Calculations on Ga–P bond scission in Ga(OH)₂(H₂O)-PH₂, a molecular model of GaP, via acidic hydrolysis with H₃O⁺ in water (1 further explicit water, etchant at 1 mol/L, hydrolysis) with ωB97M-V/SMD//B3LYP-D4 (remark: this method missed its lab check; the metal has fewer neighbors than in many solids, so may react far more easily than its film; the metal may hold too few waters; with so few waters the separated reactants lie too high, so the etchant seems too reactive; ωB97M-V's barriers on metals are below measured ones) yield a contribution of the gas-phase electronic energy to Δ‡G at T = 25 °C of 180.6 kJ mol⁻¹, an implicit-solvent correction to the activation free energy at 25 °C of -96.7 kJ mol⁻¹, a ΔZPE term of the free-energy barrier ΔG‡ at 25 °C of -14.7 kJ mol⁻¹, a finite-temperature enthalpy correction to the Gibbs free energy barrier (without ZPVE) at 25 °C of 0.5 kJ mol⁻¹ and an entropy term (-TΔS) of the free energy barrier at 25 °C of -3.2 kJ mol⁻¹.
With ωB97M-V/SMD//B3LYP-D4, we obtain for the aqueous oxidation of the Si-Si bond of Si(OH)3-SiH3 (a cluster model of silicon) by H2O2 with HF (3 further explicit waters, etchant at 1 mol/L, its parts already together, multistep oxidation) (remark: this method missed its lab check) a contribution of the gas-phase electronic energy to Δ‡G at T = 25 °C of 7.5 kJ mol⁻¹, an implicit-solvent correction to the activation free energy at 25 °C of 34.1 kJ mol⁻¹, a ΔZPE term of the free-energy barrier ΔG‡ at 25 °C of 3.1 kJ mol⁻¹, a finite-temperature enthalpy correction to the Gibbs free energy barrier (without ZPVE) at 25 °C of -2.4 kJ mol⁻¹ and an entropy term (-TΔS) of the free energy barrier at 25 °C of 56.3 kJ mol⁻¹.
With ωB97M-V/SMD//B3LYP-D4, we obtain for the aqueous cleavage of the In-O bond of In(OH)2(H2O)-OZn(OH)(H2O)2 (a cluster model of an oxide of In, Ga, Zn or Sn, such as IGZO or ITO) by HF2⁻ (3 further explicit waters, etchant at 1 mol/L, a path on which the metal first binds the new group) (remark: this method missed its lab check; the metal has fewer neighbors than in many solids, so may react far more easily than its film; the metal may hold too few waters; ωB97M-V's barriers on metals are below measured ones; forms with a further bridge, which can be much lower, were left out) a contribution of the gas-phase electronic energy to Δ‡G at T = 25 °C of 61.3 kJ mol⁻¹, an implicit-solvent correction to the activation free energy at 25 °C of -16.0 kJ mol⁻¹, a ΔZPE term of the free-energy barrier ΔG‡ at 25 °C of -13.4 kJ mol⁻¹, a finite-temperature enthalpy correction to the Gibbs free energy barrier (without ZPVE) at 25 °C of -2.8 kJ mol⁻¹ and an entropy term (-TΔS) of the free energy barrier at 25 °C of 5.7 kJ mol⁻¹.
With ωB97M-V/SMD//B3LYP-D4, we obtain for Si–Si bond cleavage in Si(SiH₃)₂(OH)-SiH₃ (a cluster model of silicon) via acid hydrolysis with aqueous H₃O⁺ (microsolvated by 3 additional H2O, c(etchant) = 1 mol/L, direct path without an adduct) (remark: this method missed its lab check; probably too high, as the hydronium must stay beside the bond) a contribution of the gas-phase electronic energy to Δ‡G at T = 25 °C of 262.2 kJ mol⁻¹, an implicit-solvent correction to the activation free energy at 25 °C of -169.6 kJ mol⁻¹, a ΔZPE term of the free-energy barrier ΔG‡ at 25 °C of 6.7 kJ mol⁻¹, a finite-temperature enthalpy correction to the Gibbs free energy barrier (without ZPVE) at 25 °C of -7.0 kJ mol⁻¹ and an entropy term (-TΔS) of the free energy barrier at 25 °C of 68.3 kJ mol⁻¹.
Calculations on the reaction of HBr with Ga(OH)₂(H₂O)–NH₂ (model compound for GaN) that cleaves the Ga–N linkage in aqueous solution (route starting with metal binding of the new group, in 1 M pre-associated etchant with 3 extra explicit solvent waters) with ωB97M-V/SMD//B3LYP-D4 (remark: this method missed its lab check; the metal has fewer neighbors than in many solids, so may react far more easily than its film; the metal may hold too few waters; ωB97M-V's barriers on metals are below measured ones) yield a contribution of the gas-phase electronic energy to Δ‡G at T = 25 °C of 15.9 kJ mol⁻¹, an implicit-solvent correction to the activation free energy at 25 °C of 31.4 kJ mol⁻¹, a ΔZPE term of the free-energy barrier ΔG‡ at 25 °C of -7.1 kJ mol⁻¹, a finite-temperature enthalpy correction to the Gibbs free energy barrier (without ZPVE) at 25 °C of -0.5 kJ mol⁻¹ and an entropy term (-TΔS) of the free energy barrier at 25 °C of 0.0 kJ mol⁻¹.
With ωB97M-V/SMD//B3LYP-D4, we obtain for the aqueous cleavage of the B-O bond of B(OH)2-OSi(OH)3 (a cluster model of borosilicate glass) by acetic acid (associative pathway, 3 additional explicit waters, etchant concentration 1 mol/L) (remark: this method missed its lab check) a contribution of the gas-phase electronic energy to Δ‡G at T = 25 °C of 6.5 kJ mol⁻¹, an implicit-solvent correction to the activation free energy at 25 °C of -12.8 kJ mol⁻¹, a ΔZPE term of the free-energy barrier ΔG‡ at 25 °C of 7.9 kJ mol⁻¹, a finite-temperature enthalpy correction to the Gibbs free energy barrier (without ZPVE) at 25 °C of -3.1 kJ mol⁻¹ and an entropy term (-TΔS) of the free energy barrier at 25 °C of 62.5 kJ mol⁻¹.
With ωB97M-V/SMD//B3LYP-D4, we obtain for the aqueous cleavage of the Si-O bond of Si(OH)2-O in the ring Si(OH)2O(Si(OH)2O) (a cluster model of strained SiO2) by F⁻ (3 further explicit waters, etchant at 1 mol/L, associative path) (remark: this method missed its lab check) a contribution of the gas-phase electronic energy to Δ‡G at T = 25 °C of -151.2 kJ mol⁻¹, an implicit-solvent correction to the activation free energy at 25 °C of 91.3 kJ mol⁻¹, a ΔZPE term of the free-energy barrier ΔG‡ at 25 °C of 16.5 kJ mol⁻¹, a finite-temperature enthalpy correction to the Gibbs free energy barrier (without ZPVE) at 25 °C of -6.9 kJ mol⁻¹ and an entropy term (-TΔS) of the free energy barrier at 25 °C of 70.4 kJ mol⁻¹.
Calculations on the aqueous cleavage of the Si-O bond of Si(CH3)2(CH2OC(O)(C(CH3)(=CH2)))-OCH2CH3 by acid hydrolysis with H3O⁺ (3 further explicit waters, etchant at 1 mol/L, associative path) with ωB97M-V/SMD//B3LYP-D4 (remark: this method missed its lab check) yield a contribution of the gas-phase electronic energy to Δ‡G at T = 25 °C of -65.3 kJ mol⁻¹, an implicit-solvent correction to the activation free energy at 25 °C of 68.5 kJ mol⁻¹, a ΔZPE term of the free-energy barrier ΔG‡ at 25 °C of 4.1 kJ mol⁻¹, a finite-temperature enthalpy correction to the Gibbs free energy barrier (without ZPVE) at 25 °C of -0.8 kJ mol⁻¹ and an entropy term (-TΔS) of the free energy barrier at 25 °C of 57.8 kJ mol⁻¹.